compound & system & functional & remark & equivalent sphere diameter below which it is more stable than the α (corundum, R-3c) phase (at that phase's density) [nm] \\
\hline
Wulff-shaped particle of θ (C2/m) Al2O3 & bare, from bulk and surface energies alone & PBEsol on r2SCAN+rVV10 geometries & the same calculation in r2SCAN+rVV10 missed its lab check & 3.4 \\